Computed values

## otherwise bare anatase TiO2(101) slab carrying 3.4 adsorbed HCl per nm², 1.16 nm² surface cell
r²SCAN+rVV10 results
remark: from a provisional projection
mean ICOHP of the intact O–Ti back bonds before modification, for surface O bonded to 1 H of the added atoms: -5.92 eV
mean ICOHP of remaining oxygen–titanium back bonds after the modification at surface O attached to 1 added H: -3.78 eV